Calculated properties

orthorhombic Sn<sub>2</sub>AuMg<sub>4</sub> in Cmmm by r²SCAN => mean Bader charge (Mg) 1.50 e, mean Bader charge (Au) -2.78 e, mean Bader charge (Sn) -1.62 e
TaVCo2 in P4/mmm by r²SCAN => mean Bader charge (Ta) 0.86 e, mean Bader charge (V) 0.91 e, mean Bader charge (Co) -0.89 e